First-principles data

TaRu (Cmcm) / DFT-PBEsol / enthalpy of formation -0.2 eV per atom
FeBiO₃ (Pm-3m) / LAK (remark: not the ground state) / largest single-site spin moment (m_max) 4.016 μ_B [measured: FeBiO3 (R3c): ordered moment = 3.75 μB (for Fe)]
K₂HfCu₂S₄ (C2/m) / PET-OMat-S (machine-learned potential) / Hill-averaged shear modulus G_H 25.21 GPa / E_Hill 63.59 GPa / Poisson's ratio from the Hill-averaged bulk and shear moduli 0.261 / polycrystalline longitudinal sound velocity 4.149 km s⁻¹ / polycrystalline transverse sound velocity 2.358 km s⁻¹ / elastic Debye temperature θ_D 283.6 K
MgLa₂MnO₆ (R-3) / DFT-PBEsol / volume per atom 11 Å3/atom
GaAl₂Bi₃ (P3m1), lattice fixed to that of GaAl₂Sb₃ / DFT-HSE06 / calculated minimum vertical band gap 0.217 eV
KTl2TaSe4 (I-42m) / DFT-r2SCAN / calculated band-gap energy 2.5 eV
Ca2MgRhO6 (R-3) / DFT-PBEsol / enthalpy of formation -2.1 eV per atom
TiPt₂S₄Te₂ (C2/m) / DFT (LDA) (remark: doubtful: it includes the strain energy of another functional's geometry) / enthalpy of formation -0.6 eV per atom
Hg3SnZnTe5 (R3m), on the lattice of Pb3SnZnTe5 / DFT-PBEsol (remark: doubtful: a control may not isolate what it is meant to, or may not be quite as described) / mean nearest-neighbour distance 2.927 angstrom / ⟨d⟩ from the Hg site to its 6 NNs 3.154 angstrom
Ga₂Al₄As₃Sb₃ (P3m1) / DFT-r2SCAN / enthalpy of formation -0.3 eV per atom
Rb₂Li₂ZrS₄ (C222) / DFT-PBEsol / effective mass of electrons 1.18 m_e
Ta3Ag2 (I4/mmm) / DFT-r2SCAN / enthalpy of formation 0.2 eV per atom
TaMoRu2Ni2Si6 (Cm), +1% uniaxial strain along [001] / BEEF-vdW / calculated band-gap energy 0.0 eV
HfTi₃CN₂ (P1), -2.4% [100] uniaxial strain / GFN1-xTB (tight binding) / E_strain 4.635 meV per atom / uniaxial stress (+ tensile, − compressive) -6.173 GPa
CoPtPd₂Si₄ (Pm) / r2SCAN+rVV10 / N(E) within ~0.2 eV of E_F 0.265 states/eV per atom
CdZn₂SeTe₂ (P3m1) / TPSSh / calculated minimum vertical band gap 0.918 eV